According to HSE06 hybrid DFT, Bi2Mn2O3S2 (I4/mmm) has a computed minimum direct band gap of 2.09 eV.
According to r²SCAN+rVV10, ZnInSbTe (P3m1) has a bulk elastic modulus of 42 GPa.
According to r2SCAN meta-GGA, the (331) surface of ScPt2Sn (Fm-3m) has a γ_surf of 1.08 J m⁻².
At the r²SCAN+U+rVV10 level, orthorhombic molybdenum hexafluoride shows an E_f of -2.56 eV per atom.
According to r2SCAN meta-GGA, B2O3 (boron trioxide) (Fdd2) has an E_f of -2.52 eV per atom. As measured, B2O3 (amorphous) has a formation enthalpy of -297.6 kcal/mol, or -2.581 eV/atom (298 K, glass).
At the DFT (PBEsol) level, Mn8AsSe7 (P-6m2) shows a volume per atom of 16.9 Å3/atom.
At the HSE06 hybrid DFT level, K2Cd4MnO4(ClO4)(OH)8 (P1) shows a computed minimum direct band gap of 1.77 eV and a computed band gap with SOC of 1.76 eV.
According to r²SCAN+U, MnOF (Pmn21) has a volume per atom of 11.0 Å3/atom.